Calculated properties

We ran r²SCAN on ZnLa₂Ge (#11) and found that its magnetic moment is 0.0 μB per atom. We ran r2SCAN+U on PbFe2(AsO4)2(OH)2 (C2/m) (at 300 K) and found that its four phonon percent of heat carrying phonons scattering is 11 and its tunnelling percent of conductivity is 17. We ran r2SCAN with HSE06 band edges on the point defect Ta_{Ti} in TiBa₄N₄ (#2) (remark: further charges may be stable) and found that its transition level above valence band (+1/0) is 1.66 eV. We ran r2SCAN with HSE06 band edges on the point defect Cl_{O} in Ti₂In₂O₇ (#12) (lattice site 8j, frac. coords. 0.23 0.17 0.21, grown under conditions where the defect forms most readily) (remark: further charges may be stable) and found that its formation energy with Fermi level in mid gap is 0.54 eV. We ran r2SCAN with HSE06 band edges on the point defect Pb_{Bi} in Bi₁₄O₃₆Se₅ (#5) (Wyckoff position 4c at (0.24, 0, 0.82), chemical potentials set by the host's decomposition phases) (remark: further charges may be stable) and found that its formation energy with Fermi level in mid gap is 0.36 eV. When rubidium vanadyl phosphate (#19) (temperature: 600 K) is calculated with r2SCAN+U, the four phonon percent of heat carrying phonons scattering is 13 and the tunnelling percent of conductivity is 43. When ML bismuth telluride in contact with iridium ditelluride is calculated with r2SCAN+rVV10 with HSE06 band edges (remark: this method failed a lab check: a barrier's change between two contacts, against spectra), the electron barrier is -0.403 eV and the hole barrier is 0.84 eV. We ran r²SCAN on Ca8Rh2Au (Cm) and found that its field gradient Vzz (Au) is 10.5 ×10²¹ V/m², its field gradient's asymmetry (Au) is 0.69, its quadrupole coupling size (Au) is 138 MHz and its highest NQR line (Au) is 74.4 MHz. When Zr3Pd2PtAl3 (P-62m) is calculated with r²SCAN, the field gradient Vzz (Pt) is 19.4 ×10²¹ V/m² and the field gradient's asymmetry (Pt) is 0.00. When Co2MnAl (P4/mmm) is calculated with r2SCAN with spin–orbit coupling, the magnetic anisotropy constant is 0.40 MJ/m³, the magnetic anisotropy energy is 0.038 meV per magnetic atom and the magnetic anisotropy field is 0.96 T. We ran HSE06 with spin–orbit coupling on free holes in Al₂Se₅ (#12) and found that its Seebeck coefficient at 600 K (doping 1e+18 per cm³) is 673 μV/K, its Seebeck coefficient at 600 K (doping 1e+19 per cm³) is 475 μV/K, its Seebeck coefficient at 600 K (doping 1e+20 per cm³) is 280 μV/K and its Seebeck coefficient at 600 K (doping 1e+21 per cm³) is 103 μV/K. When IrHg₂Na₂O₆ (#12) is calculated with r²SCAN, the quadrupole coupling size (Hg) is 598 MHz, the highest NQR line (Hg) is 300 MHz, the field gradient Vzz (Ir) is -47.8 ×10²¹ V/m², the field gradient's asymmetry (Ir) is 0.10, the quadrupole coupling size (Ir) is 942 MHz and the highest NQR line (Ir) is 472 MHz. We ran r2SCAN with spin–orbit coupling on CuPd₆Mn₂ (#69) and found that its orbital moments (spins along a, Mn) is 0.018 μB and its orbital moments (spins along c, Mn) is 0.017 μB. When ZnAu₂Cu (#123) is calculated with r²SCAN, the quadrupole coupling size (Au) is 121 MHz, the highest NQR line (Au) is 64.2 MHz, the field gradient Vzz (Zn) is 0.06 ×10²¹ V/m², the quadrupole coupling size (Zn) is 0.187 MHz and the highest NQR line (Zn) is 0.056 MHz. When ML platinum diselenide in contact with magnesium(10-10) is calculated with r2SCAN+rVV10, the change of vacuum level on adding the sheet is 1.234 eV. When MnMgLa₂C (#123) is calculated with r2SCAN with spin–orbit coupling, the orbital moments (spins along c, Mn) is -0.004 μB, the orbital moments (spins along c, C) is -0.001 μB, the orbital moments (spins along a, Mn) is -0.001 μB and the orbital moments (spins along a, C) is -0.002 μB. We ran r2SCAN+U on Sr3Co2O4Cl2 (I4/mmm) and found that its isochoric specific heat at 298 K is 0.470 J/(g K). When AlCoV₂ (#139) is calculated with r2SCAN with spin–orbit coupling, the magnetic anisotropy constant is 0.012 MJ/m³ and the magnetic anisotropy energy is 0.0037 meV per magnetic atom. When CuSF (P-1) is calculated with r²SCAN, the largest spin moment within a sphere is 0.44 μB. We ran r²SCAN on the 193Ir Mössbauer spectrum of IrYbGe (#62) and found that its quadrupole splitting (Ir) is -1.47 mm/s, its field gradient Vzz (Ir) is -8.57 ×10²¹ V/m² and its field gradient's asymmetry (Ir) is 0.86. We ran GW (G0W0@r2SCAN) on LaY3(BO3)4 (R32) and found that its computed band gap is 7.4 eV. We ran r2SCAN with spin–orbit coupling on FeZn2 (Cmcm) and found that its magnetic anisotropy constant is 0.021 MJ/m³ and its magnetic anisotropy energy is 0.0051 meV per magnetic atom. When the point defect Srᵢ in Sr₃GeO₅ (#130) is calculated with r2SCAN with HSE06 band edges (remark: further charges may be stable), the lower bound on the Huang Rhys factor (hole capture at charge 0) is 26.8. We ran r2SCAN+U on CoEu₂BaO₅ (#71) and found that its absorption of a small sphere in water (400 to 700 nm) is 2.9 μm²/μm³ and its absorption of a small sphere in water (700 to 1350 nm) is 5.7 μm²/μm³. We ran r2SCAN with HSE06 band edges on the point defect Nb_{Zr} in ZrSr₂O₄ (#55) and found that its transition level above valence band (+1/0) is 4.05 eV and its transition level below conduction band (+1/0) is 1.06 eV. We ran r2SCAN with spin–orbit coupling on Al₂CoMn (#123) and found that its orbital moments (spins along c, Mn) is 0.020 μB, its orbital moments (spins along c, Co) is 0.028 μB and its orbital moments (spins along a, Mn) is 0.020 μB. When interstitial Ga in NaGaO2 (Pna21) (in the growth that favours it most) is calculated with r2SCAN with HSE06 band edges (remark: further charges may be stable), the formation energy with Fermi level at valence band top (charge +3) is -5.92 eV, the formation energy with Fermi level at valence band top (charge +2) is -3.03 eV and the formation energy with Fermi level at valence band top (charge +1) is -0.52 eV. We ran r²SCAN on the 197Au Mössbauer spectrum of AuPtCaSb₂ (#11) and found that its quadrupole splitting (Au) is 0.33 mm/s, its field gradient Vzz (Au) is 3.03 ×10²¹ V/m² and its field gradient's asymmetry (Au) is 0.26. We ran r2SCAN+rVV10 shifted to the HSE06 gap on CsLaFeS3 (P21/m) and found that its computed onset above band gap is 0.00 eV, its onset of direct absorption at 10 per μm is 2.37 eV, its direct absorption at 589 nm is 0.00 per μm and its efficiency of an ideal solar cell 0.5 μm thick by direct absorption is 10.1 %. We ran PBE0 on Pt₃Tm (#221) (remark: 4f moments left out) and found that its magnetic moment is 0.0 μB per atom. When the point defect Oᵢ in Nb₂Ba₂O₇ (#36) (in the growth limit that most favours this defect) is calculated with r2SCAN with HSE06 band edges, the formation energy with Fermi level at valence band top (charge +3) is -1.56 eV and the formation energy with Fermi level at valence band top (charge +1) is 1.01 eV. We ran r²SCAN on Al₅O₃N₃ (#25) (remark: signs depend on the cell's orientation) and found that its Pockels coefficient (r13) is 0.81 pm/V, its Pockels coefficient (r23) is -0.66 pm/V, its Pockels coefficient (r51) is 0.59 pm/V, its Pockels coefficient (r42) is -0.58 pm/V and its Pockels coefficient (r33) is -0.39 pm/V.